RPBE predicts that W substituting for Al at the Σ5 (310)[001] symmetric tilt grain boundary in NiAl with the CsCl structure (one solute atom per 0.78 nm²) (remark: not checked against measurements) has a min E_seg vs. substitutional solute in bulk NiAl (E_seg < 0: segregation favored) of -0.30 eV.
r²SCAN-D4/SMD//B3LYP-D4 gives the oxidative attack of aqueous H₂SO₅ on the Si–C bond of the Si(OH)₃-CH₃ cluster used to model a low-κ organosilicate (3 further explicit waters, etchant at 1 mol/L, its parts already together, multistep oxidation) (remark: this method missed its lab check) a Gibbs free energy barrier at 25 °C (largest rise from the reactants or any preceding minimum) of 101.8 kJ mol⁻¹ and a common logarithm of the transition-state theory (TST) rate per bond per second with 1 molar pre-associated etchant at 25 °C of -5.0.
r²SCAN+rVV10 predicts that a Mo atom (bonded to 6 F, and to Ru of the surface) of intact adsorbed MoF6 on Ru(0001) (clean surface) (coverage 0.99 per nm²) (remark: at best metastable, as a reacted form is lower) has a shortest Mo–F bond of 1.88 Å, a Mo-F bond length (max) of 2.10 Å, a distance from adsorbate Mo to the bonded surface Ru atom of 2.47 Å and a height above the topmost non-hydrogen atom of the adsorbate-free surface of 2.1 Å.
scalar-relativistic ωB97M-V gives the K + V system (two neutral atoms in free space) (lowest electronic state found, relative to the separate atoms) (remark: not checked against measurements) an interaction energy at a separation of 1.8 Å of 3.324 eV, an interaction energy at a separation of 2 Å of 1.595 eV, an interaction energy at a separation of 2.2 Å of 0.632 eV, an interaction energy at a separation of 2.4 Å of -0.039 eV and an interaction energy at a separation of 2.6 Å of -0.453 eV.